| Crystal | Space group | System | Theory | Remark | Result |
|---|---|---|---|---|---|
| Ru at the Σ17 (530)[001] symmetric tilt grain boundary in bcc Mo | - | one solute atom per 0.87 nm² | PBEsol | only its sign in r2SCAN was checked against measurements | change in Griffith work of interfacial separation per solute atom (Rice-Wang, negative if embrittling), solute kept at the site where cleavage finds it 0.17 eV |
| amorphous oxide with a metal composition of In:Ga:Zn = 2:1:2 | - | O atom (neighbours In at 2.05 Å (which has 5 O), In at 2.08 Å (5 O), In at 2.15 Å (6 O)), defect-free, quenched sample 3 | r²SCAN | not checked against measurements; a learned potential made the glass | ΔE$_{B}$(O 1s, initial state) with respect to the pristine-film O average -0.15 eV |
| LiPt | P$\bar{6}$m2, hexagonal | - | r²SCAN | not checked against measurements | A$_{FS}$ (sum of spin-up and spin-down) 31.4 Å⁻²; ⟨v$_{F}$⟩ 9.83 ×10⁵ m/s; density of states at the Fermi level 0.284 states/(eV atom) |
| 4H-silicon carbide | - | Mo$_{C}$, 4H polytype, hexagonal (h) C site, charge +2, Mo relaxed off the site, like an interstitial beside a vacancy, no free-carrier scattering, 1e20 defects/cm³ | HSE06 (partly with r2SCAN force constants) + T-matrix and Boltzmann transport | the same calculation in r2SCAN missed its lab check on dopants that give free carriers; the defect's scattering is probably a little low; from a small supercell, whose images affect the defect strongly | 300 K lattice thermal conductivity k$_{⊥c}$ 130 W m⁻¹ K⁻¹; lattice thermal conductivity along the c axis at 300 K 120 W m⁻¹ K⁻¹ |